First-principles data

Tricarbonyl(trimethylenemethane)ruthenium adsorbed on a full inhibitor layer of aniline (bound by aniline → C6H6N* + ½ H2; 1.9 per nm²) on bare Ru(0001) (1.57 nm² cell) was studied in r2SCAN+rVV10, where its shortest carbon–ruthenium distance, from the molecule to the surface equals 1.94 Å, its elevation of the precursor's Ru above the highest non-hydrogen atom of the undisturbed layer equals 0.1 Å and its net Bader charge of the adsorbed molecule equals -1.50 e.